| Formula | Space group | System | Method | Remark | ¹⁴N nuclear quadrupole coupling constant [MHz] |
|---|---|---|---|---|---|
| beta-Si3N4 | P63/m | C on Si's site next to a vacancy of N, charge 0, spin 1/2, on the N site with 3 Si at a mean 1.73 Å, about Cs symmetry, nucleus: N with 1 C at 1.45 Å and 2 Si at 1.76 Å, 1.45 Å from the atom with the most spin | r2SCAN on HSE06 geometries | the sign means little, as η is near 1 | -3.20 |